DFT results

- alpha-quartz silica [P3₂21], Pb-on-Si substitution (PbSi): G0W0@r2SCAN + r2SCAN relaxation energies (remark: spin-orbit coupling matters here, and is left out; the host's gap may be too narrow; not converged with the cell's size; not checked against measurements) transition level ε(−1/0) measured from the VBM 5.67 eV, transition level ε(−2/−1) measured from the VBM 5.79 eV
- InGaZnO4 [P2/m], Al on Ga's site next to a vacancy of O, Ga and Zn ordered in rows, charge +2, on the O site with 1 Ga at 1.94 Å and 3 In at 2.21 to 2.23 Å: r2SCAN QTAIM charge of a single O atom 1.7 Å away from the defect centre -1.47 e, average Bader charge of 2 O atoms 1.9 Å from the defect center -1.45 e, QTAIM charge of a single O atom 3.0 Å away from the defect centre -1.43 e, QTAIM charge of a single In atom 3.1 Å away from the defect centre 1.89 e, average Bader charge of 2 In atoms 3.2 Å from the defect center 1.88 e, average Bader charge of 2 Ga atoms 3.3 Å from the defect center 1.94 e